Formula; Symmetry; System; Method; Remark; Result; experimental value
tetragonal lead(II) titanate; -; -; DD-PBE0; -; calculated band gap 3.1 eV; -
Ni3Si; Pm-3m; -; PBEsol; -; formation energy -0.5 eV per atom; formation enthalpy = -35.5 kcal/mol (β', cubic)
orthorhombic LaYIr₂Zn; Pmmn; 2:2 superlattice; SevenNet-0 (machine-learned potential); -; volume 21 Å³ per atom; -
hexagonal niobium monoselenide; P-6m2; -; SOGGA; -; density of states within about 0.4 eV of the Fermi level 0.641 states/eV per atom; -
monoclinic La₂TaNbO₈; Cm; 1:1 superlattice; PBEsol; -; electron effective mass 1.07 electron masses; -
Nb2W2C3; C2/m; -; PET-MAD-S 1.6 (machine-learned potential); -; "shear modulus (Hill average) 124.0 GPa; Young's modulus (Hill average) 324.6 GPa; highest zone-centre vibration of the computed cell 697.7 cm⁻¹; Poisson's ratio (Hill average) 0.309; longitudinal speed of sound in a polycrystal 6.155 km/s; transverse speed of sound in a polycrystal 3.237 km/s"; -
Cs2LaScCd2S6; C2/m; 1 + 1 superlattice; WC; -; "onset of strong absorption (10 per μm) 2.707 eV; reflectance at 589 nm 21.38 %; refractive index at 589 nm 2.720; extinction coefficient at 589 nm 0.001; refractive index at 193 nm 1.905; extinction coefficient at 193 nm 1.577"; -
cubic MnFe₂Si; Fm-3m; -; PBEsol; -; magnetic moment 0.8 μB per atom; saturation moment per atom = 0.6 μB (L2_1, 5 K, bulk, prepared at 900 C)
tetragonal LaAg₂In₂; I4/mmm; -; HSE06; -; calculated band gap 0.0 eV; -
orthorhombic Sc₃Ru₂Fe; Cmmm; -; PBEsol+DMFT; -; calculated band gap 0.0 eV; -
Ni4Si; I4/m; -; PBEsol+SOC; -; density of states within about 0.4 eV of the Fermi level 1.147 states/eV per atom; -
YCu3P2; P-3m1; -; SCAN; doubtful: it includes the strain energy of another functional's geometry; formation energy -0.6 eV per atom; -